Crystal & Symmetry & Case & Functional & Electron affinity [eV] \\
\hline
Sn2Pt2VSc & Pmn21 & (001) facet, Pt-terminated, with ScVSn2 beneath, from the bulk band edges & r2SCAN meta-GGA & 3.87 \\
Ga2BaB2O7 & Cmcm & (100) facet, terminated by a half-occupied layer of BaO, with B beneath, from the bulk band edges & HSE06 hybrid DFT & 0.84 \\